First-principles data

When tetragonal GeScBiTe4 (space group I-4m2, #119) is calculated with DFT (LDA), the theoretical energy band gap is 0.00 eV.

When monoclinic Ga4Hg11P4Cl16 (space group C2/m, #12) (+2% strain along [001], no Poisson relaxation) is calculated with DFT-PBEsol, the theoretical energy band gap is 2.11 eV.

We ran DFT-PBE on K2CuNbO4 (space group P-6m2) and found that its theoretical energy band gap is 0.00 eV.

We ran DFT-PBE on cubic Cr2Mo (space group Fd-3m, #227) and found that its theoretical energy band gap is 0.00 eV.

We ran DFT-PBE on trigonal AuYOS (space group P3m1, #156) and found that its theoretical energy band gap is 0.18 eV.

We ran DFT (r2SCAN) on monoclinic Al6WTi (space group C2/m, #12) (+3% strain along [010], no Poisson relaxation) and found that its theoretical energy band gap is 0.00 eV.

When trigonal Co3IrRu3 (space group P3m1, #156) is calculated with DFT-PBE, the theoretical energy band gap is 0.00 eV.

When CdZnS2 (space group P3m1) is calculated with DFT-PBE, the theoretical energy band gap is 1.40 eV.